Simulation summary

TiN(111), with a full layer of NH in the places of the next N, band of the bend of NH bonded to three Ti (mixed with the symmetric Ti-N stretch of NH bonded to three Ti; Ti-N stretch of NH bonded to three Ti; the 2nd highest in wavenumber of 3 such; 10 modes per cell), 0.9 nm² cell | rev-vdW-DF2 (remark: such values missed their lab check in r2SCAN+rVV10; an idealized termination; less sure, as it couples to atoms that were held) | harmonic wavenumber (intensity-weighted mean) 625 cm-1
C in Fd-3m, Mg on C's site next to a vacancy of C, charge -3, spin 1/2, about Ci symmetry, nucleus: C with 4 C at 1.53 to 1.55 Å, 3.86 Å from the atom with the most spin, mean of 2 alike | r2SCAN on HSE06 geometries (remark: in a test radical the isotropic part was over 25% off the all-electron value) | isotropic ¹³C hyperfine coupling a 7.86 MHz | axial ¹³C hyperfine coupling b (A∥ = a + 2b) 1.54 MHz
gallium mononitride, Mn-Ge pair (Mn_Ga–Ge_Ga), charge 0, spin 5/2, about C1 symmetry, nucleus: Ga with 4 N at 1.91 to 1.96 Å, 3.18 Å from the atom with the most spin, the lower in isotropic coupling's size of 2 such | DD-PBE0 on HSE06 geometries | quadrupole coupling eQVzz/h of ⁶⁹Ga -9.17 MHz | net spin on the atom (in its Voronoi cell) 0.007 electrons
Si-terminated C49-TiSi2(021) with one Ti atom 1.3 Å below the surface replaced by As, axes a < c < b, As relaxes off the site | RPBE on rescaled rev-vdW-DF2 geometries (remark: the same calculation in rev-vdW-DF2 missed its lab check on pure metals; the real surface would probably be partly covered by its own adatoms; metastable, as the impurity lies lower away from the site; reference state: metastable, as a structure with a displaced host atom lies lower) | segregation energy (from the like site 4.5 Å deep, negative if this site is favored) -2.00 eV
HfB2 in P6/mmm, Ir migration by the vacancy mechanism, on Hf's site, paired with a vacancy of Hf | r2SCAN (remark: not checked against measurements; activation energies built on it missed their lab check) | migration barrier (within the (001) plane) 4.99 eV | upper bound on the migration barrier (in all three dimensions) 8.36 eV | top of the highest hop in which the guest moves (above the lowest guest-vacancy pair) 2.58 eV
a-InGaZnO (In:Ga:Zn = 1:4:1), O atom (bonded to 2 In and 2 Ga; 2.65 Å from the defect) at an O vacancy with one H 3.1 Å away (charge -1; as H on metal; the missing O was bonded to 3 Ga; the metals nearest to the vacant site are Ga at 1.6 Å, Ga at 2.3 Å, Ga at 2.6 Å, Ga at 3.0 Å and Zn at 3.2 Å) | r2SCAN (remark: not checked against measurements; a learned potential made the glass; it may ionize in a larger cell; metals trap two of the electrons, and in HSE06 such forms are almost never as stable as charge +1; includes a lasting rearrangement of the glass; without the cell's charged background, about 0.2 eV higher per unit of positive charge; with the core hole its sign may differ) | initial-state O 1s binding-energy shift (relative to its element's mean in the defect-free film) 0.20 eV | initial-state O 1s binding-energy shift (relative to the same atom without the defect) -0.27 eV
2-atom Co cluster supported on α-cristobalite SiO2(101) with a single-silanol density of 4.9 nm⁻², unreacted with the surface | PBEsol (remark: the same calculation in r2SCAN+rVV10 missed its lab check; may include a change of the surface itself) | energy of the heaped or upright form less the flat-lying form -0.24 eV
a-InGaZnO (In:Ga:Zn = 1:2:1), In atom (with a share of the trapped electrons; neighbours O at 2.25, 2.26, 2.29 and 2.61 Å; nearest metal Ga at 2.73 Å; 2.8 Å from the defect) at interstitial H (charge -1; as a hydroxyl; nearest metals Ga at 2.5 Å, Ga at 2.5 Å, Ga at 2.8 Å, In at 2.8 Å and In at 3.0 Å) | HSE06 ΔSCF on r2SCAN geometries (remark: not checked against measurements; a learned potential made the glass; it may ionize in a larger cell; metals trap two of the electrons, and in HSE06 such forms are almost never as stable as charge +1; includes a lasting rearrangement of the glass; without the cell's charged background, about 0.2 eV higher per unit of positive charge) | core-level In 3d binding-energy shift (relative to its element's mean in the defect-free film) -0.43 eV
elemental silicon, N-Au pair (N_Si–Au_Si), net spin 1 μB at charge +1 and 2 μB at charge 0 | HISS (remark: the spin is unsure; from an extrapolated curve; such barriers missed their lab check, and real ones can be far lower) | classical capture barrier from the configuration-coordinate curves (hole capture at charge 0) 0.03 eV
OH-terminated anatase TiO2(001) (4.7 terminal OH nm⁻²), C atom (in C6H16N2Ti; bonded to 3 H and N; 2.3 Å above the adsorbate-free surface's top heavy atom) of the adsorbed product of the step O-H* + O-Ti(NEtMe)3* → (O)2Ti(NEtMe)2* + HNEtMe (earlier: Ti(NEtMe)4 binds at O-H and loses NEtMe as HNEtMe), coverage 0.78 per nm² | r2SCAN ΔSCF on r2SCAN+rVV10 geometries (remark: not checked against measurements; the real surface's full reconstruction is left out; the product may have lower forms) | core-level C 1s binding-energy shift (relative to C bonded to 3 H and N in gaseous Ti(NEtMe)4, a mean over 4 such atoms) 0.31 eV | initial-state part of the C 1s shift (relative to C bonded to 3 H and N in gaseous Ti(NEtMe)4, a mean over 4 such atoms) 1.19 eV | final-state (screening) part of the C 1s shift (relative to C bonded to 3 H and N in gaseous Ti(NEtMe)4, a mean over 4 such atoms) -0.88 eV
Hf0.25Zr0.75O2 with the monoclinic P21/c structure and 3.12% cationic substitution by Ge, stress-free, one quasi-random Zr24Hf7GeO64 cell | HSE06 on r2SCAN+rVV10 geometries (remark: not checked against measurements) | highest filled level relative to the polar Pca21 phase's (aligned at the anions) 0.05 eV | lowest empty level relative to the polar Pca21 phase's (aligned at the anions) -0.26 eV
InGaZnO4 quenched into the amorphous state at 270 K ps⁻¹, Ga atom (bonded to 4 O; 3.41 Å from the defect) at an O vacancy with one H 2.7 Å away (charge -1; as H on metal; the missing O was bonded to 1 In, 1 Ga and 1 Zn; the metals nearest to the vacant site are In at 1.3 Å, Ga at 1.6 Å, Zn at 2.7 Å, In at 3.1 Å and Ga at 3.4 Å) | r2SCAN (remark: not checked against measurements; a learned potential made the glass; metals trap two of the electrons, and in HSE06 such forms are almost never as stable as charge +1; without the cell's charged background, about 0.2 eV higher per unit of positive charge; with the core hole its sign may differ) | initial-state Ga 1s binding-energy shift (relative to its element's mean in the defect-free film) -0.08 eV | initial-state Ga 1s binding-energy shift (relative to the same atom without the defect) 0.05 eV
SrO-terminated tetragonal SrTiO3(001), hydroxylated and reconstructed, with bridging OH (two Sr each) and lattice OH, and F in place of 5.0 OH per nm², 1.21 nm² cell | r2SCAN+rVV10 (remark: from a provisional projection) | mean ICOHP of the intact back bonds to O before the modification (surface Ti bonded to 1 F of the added atoms) -4.83 eV | mean ICOHP of the intact back bonds to O after the modification (surface Ti bonded to 1 F of the added atoms) -4.94 eV
Al2O3 on Al0.25Ga0.75N(0001), Al atom (bonded to 1 H at 1.78 Å, 3 O at 1.83 to 2.17 Å and 1 N at 1.91 Å; 1.9 Å from the defect's centre; 1.1 Å into the amorphous Al2O3 from the interface at the N face (000-1) of Al0.25Ga0.75N) at an O vacancy (charge 0; 1.7 Å into the amorphous Al2O3 from the interface at the N face (000-1) of Al0.25Ga0.75N) in a stack | PBEsol ΔSCF on HSE06 geometries (remark: atoms' shifts narrowly missed their lab check; one small model of the interface; the glass has partly ordered; atoms move off their sites; a bond of the stack has broken; the frozen core made Al's shifts 12% off in test molecules; includes this model's interface dipole) | core-level Al 2p binding-energy shift (relative to the mean line inside the Al0.25Ga0.75N without the defect) 1.53 eV | initial-state part of the Al 2p shift (relative to the mean line inside the Al0.25Ga0.75N without the defect) 1.31 eV | final-state (screening) part of the Al 2p shift (relative to the mean line inside the Al0.25Ga0.75N without the defect) 0.22 eV
h-boron nitride in P6_3/mmc, N-C pair (N_B–C_B), at the measured lattice, charge 0, C1 symmetry, local vibrational mode: the only one, mainly a stretch of N-C | r2SCAN (remark: may lie within the host's longitudinal optical band) | harmonic wavenumber 1609 cm-1 | harmonic wavenumber (¹³C in place of ¹²C at the defect's C) 1580 cm-1 | harmonic wavenumber (¹⁵N in place of ¹⁴N at an N 1.28 Å from the defect's C) 1592 cm-1
parallel bilayer of MgBr2 on SnSe2 midway between AbC AbC and AbC BcA stacking, sites lettered from the bottom, anions in capitals, strained to a common lattice | rev-vdW-DF2 (remark: not checked against measurements; sensitive to the choice of valence shells) | energy relative to AbC AbC stacking 14.73 meV per unit cell | interlayer spacing between the facing atomic planes 3.336 Å
OH-covered monoclinic HfO2(-111) (2.3 terminal OH nm⁻², 2.3 bridging OH nm⁻²), band of the Hf-O stretch of O bonded to Hf and Si (mixed with the antisymmetric Hf-O stretch of O bonded to three Hf and Si; one mode per cell) at the reacting site after the step O-H* + SiCl4 → O-SiCl3* + HCl, 1.3 nm² cell | r2SCAN+rVV10 (remark: the product may have lower forms) | mean length of the stretching bonds 2.052 Å | Cartesian force constant between the bond's two atoms (along the bond) 10.1 eV/Å² | share of the named motion in the band 68 %
non-polar orthorhombic (Pbcn) Hf0.5Zr0.5O2 with Se on 6.25% of the anion sites, stress-free, one quasi-random Hf16Zr16O60Se4 cell | r2SCAN+rVV10 | volume per cation site 38.13 Å³
excess oxygen atom in a-WN, mean over cells, without zero-point energy | r2SCAN (remark: not checked against measurements; one hop may have a higher saddle; an unconverged hop may be higher; leaves out a cell with no converged saddle; for H in metallic glasses such barriers are mostly above the measured ones; a learned potential made the glass) | activation energy of diffusion 2.64 eV
transition state of the gas-phase reaction MoCp2 + Si(OH)(NH2)3 → MoH(OSi(NH2)3)Cp2, singlet path; second reactant: a molecular model of a silanol on nitride; surface modeled: silicon nitride | ωB97X-D3(BJ) | magnitude of the imaginary frequency 1332 cm-1 | total Hirshfeld charge on the first reactant's atoms 0.14 e
SiCl4* → SiCl3* + Cl* on Rh(100) | r2SCAN+rVV10//rev-vdW-DF2 (remark: not checked against measurements) | reaction energy (each species adsorbed separately) -2.47 eV
bare W(110), surface W atom (bonded to 10 W, and to O of the adsorbate; level with the adsorbate-free surface's top heavy atom; one of 3 alike) beside intact adsorbed OH, coverage 0.88 per nm² | PBEsol ΔSCF on r2SCAN+rVV10 geometries (remark: its lab check passed, but had no case like this) | core-level W 4f7/2 binding energy (from the Fermi level, calibrated to one measured line) 31.37 eV | core-level W 4f7/2 binding-energy shift (relative to the substrate's own line) -0.02 eV
elementary step C2H4* → 2CH2* on CoSi2(110) (Co/Si-terminated) | optB88-vdW//rev-vdW-DF2 (remark: the same calculation in rev-vdW-DF2 missed its lab check) | activation barrier from the adsorbed reactant 1.43 eV | energy of the transition state relative to the gas-phase reactant -0.05 eV
monoclinic (P21/c) HfO2 with Sc on 6.25% of the cation sites and compensating vacancies on 1.56% of the O sites, clamped to the polar phase's (111) plane at +1% biaxial strain, in its own lowest orientation, one quasi-random Hf30Sc2O63 cell | PBEsol (remark: not checked against measurements) | energy relative to the polar Pca21 film 20.4 meV per formula unit
bare Mo(110) surface, band of the rock of CH3 bonded to Mo and Si (the 3rd highest in wavenumber of 3 such; one mode per cell) at the reacting site after the step SiMe3(NMe2) → SiMe3* + NMe2*, 1.1 nm² cell | r2SCAN+rVV10 (remark: not checked against measurements; the product may have lower forms) | infrared intensity (per cell, field normal to the surface) 0.0 km/mol
bare Ir(111) surface, band of the antisymmetric C-H stretch of CH3 bonded to N (2 modes per cell) at the reacting site before the step NMe2* + H* → HNMe2 (earlier: HNMe2 dissociates at a bond to H), 1.0 nm² cell | r2SCAN+rVV10 (remark: not checked against measurements) | infrared intensity (per cell, field normal to the surface) 0.0 km/mol
x = 1.75 composition of a-SiOₓ modeled by Si40O70, one HF molecule, at one cell's bottleneck, in a ring of 10 Si and 9 O atoms, centred 1.97 Å from the nearest atom of the undisturbed glass, closest contact H to O 1.49 Å | r2SCAN+rVV10 (remark: the glass is a bond-switching model) | length of the hop over the barrier 4.6 Å | largest net move of an atom of the glass in the hop over the barrier 0.1 Å | barrier of that single hop from its shallower side (at coarser settings) 0.46 eV | barrier of that single hop from its deeper side (at coarser settings) 0.48 eV
zirconium disilicide in Cmcm, Ni diffusion via vacancies, on Si's site, paired with a vacancy of Si, axes c < a < b | PBEsol on r2SCAN geometries (remark: the same calculation in r2SCAN missed its lab check) | activation energy of diffusion at a fixed vacancy concentration 1.31 eV
c-indium sesquioxide, In-site Mg, on the In site with 6 O neighbours at a mean 2.19 Å, net spin 1 μB at charge 0 and 0 μB at charge -1, in a metastable form at charge -1 | HISS (remark: the same atoms are lower as another defect) | mass-weighted displacement ΔQ between the charge states (0/-1) 3.23 amu^½ Å | largest displacement of an atom between the charge states (0/-1) 0.31 Å
gaseous Mo(CO)5(PH3), name: pentacarbonyl(phosphine)molybdenum | binary-encounter-Bethe (BEB) theory on G0W0 levels//ωB97X-D3(BJ) (remark: not checked against measurements) | electron-impact ionization rate coefficient (Maxwellian electrons, kT = 2 eV) 1.2e-15 m³/s | electron-impact ionization rate coefficient (Maxwellian electrons, kT = 3 eV) 7.2e-15 m³/s | electron-impact ionization rate coefficient (Maxwellian electrons, kT = 5 eV) 3.8e-14 m³/s | electron-impact ionization rate coefficient (Maxwellian electrons, kT = 10 eV) 1.8e-13 m³/s
hydroxylated β-Ga2O3(010), with 5.8 terminal OH and 5.8 bridging OH per nm², surface O atom (bonded to H and Ga, and to Sn of the adsorbate; donating an H bond to O; 0.4 Å below the adsorbate-free surface's top heavy atom; one of 2 alike) beside the adsorbed product of the step O-H* + O-Sn(NMe2)3* → (O)2Sn(NMe2)2* + HNMe2 (earlier: Sn(NMe2)4 binds at O-H and loses NMe2 as HNMe2), coverage 0.73 per nm² | PBEsol ΔSCF on r2SCAN+rVV10 geometries (remark: its lab check passed, but had no case like this; the product may have lower forms) | core-level O 1s binding energy (from the vacuum level of the adsorbate-free surface, calibrated to one measured line) 536.73 eV | core-level O 1s binding-energy shift (relative to the substrate's own line) 0.96 eV
MoCl5 on clean Si0.5Ge0.5(100)-p(2×2) with buckled dimers, coverage 0.82 per nm², intact | HSE06-D3//r2SCAN+rVV10 (remark: the same calculation in r2SCAN+rVV10 missed its lab check; the gap nearly closes, so it's sensitive to the cell and method; one random arrangement of the alloy; at best metastable, as a reacted form is lower in r2SCAN+rVV10) | adsorption energy (negative if bound) -3.57 eV